Formula & Case & Method & Remark & Harmonic vibrational frequency [cm^-1] & Harmonic frequency with H replaced by D [cm^-1] \\
\hline
α-cristobalite SiO2(101) with 4.9 single silanols per nm² & band of the Si-O stretch of OH bonded to Si (one mode per cell) at the reacting site after the step O-SiMe3* + MgCp2 → O-Mg(C5H5)* + Si(C5H5)Me3 (earlier: SiMe3(NMe2) binds at O-H and loses NMe2 as HNMe2), 1.6 nm² cell & r2SCAN+rVV10 & such values missed their lab check in r2SCAN+rVV10; the product may have lower forms & 921 & 924 \\